Simulation summary

O interstitial near the amorphous SiO$_{2}$/monolayer MoS$_{2}$ interface, 0.1 Å into the monolayer MoS2 from interface 1, bonded to 1 S at charge 0, bonded to 1 S at charge -2
functional: HSE06+D3(BJ)
remark: one site in one model; a charge may be bound only by the small cell; this method missed its lab check
isotropic Mo-95 hyperfine coupling constant of the atom with the largest spin density, charge state -1: 8.6 MHz